Benchmark for Zr3Zn2 (P42/mnm)

Density. Calculations give 6.85 g/cm³ with r²SCAN and 6.83 g/cm³ with PBE. Experiment gives 6.62 g/cm³ (single crystal, X-ray density).